Simulation summary

Calculations on Bi2TiCrO8 (space group I-4, no. 82) with WC (remark: doubtful: it includes the strain energy of another functional's geometry) yield a formation energy of -1.9 eV per atom. With MACE-MPA-0+D3(BJ) (machine-learned potential), we obtain for CaMgPI (space group R3m) a formation energy of -1.3 eV per atom. Calculations on Sn2ZnO3 (space group P4mm, no. 99) with rev-vdW-DF2 yield a formation energy of -1.3 eV per atom. With r²SCAN, we obtain for CoNi3Ge2Si2 (space group Pm, no. 6) a formation energy of -0.3 eV per atom. With PBE, we obtain for Y2CoIn8 (space group P4/mmm) a formation energy of -0.3 eV per atom. With PET-OMat-S (machine-learned potential), we obtain for Ga2Al2N3As (space group P3m1, no. 156) a formation energy of -0.6 eV per atom. With PBE+U, we obtain for GdPdPb (space group P6_3/mmc, no. 194) a formation energy of -0.6 eV per atom. With PW91, we obtain for Al2GeSiO7 (space group Cm) (remark: doubtful: it includes the strain energy of another functional's geometry) a formation energy of -2.5 eV per atom.